PW91 run on CdPtF6 (R-3, rhombohedral) finished: calculated direct band gap = 2.037 eV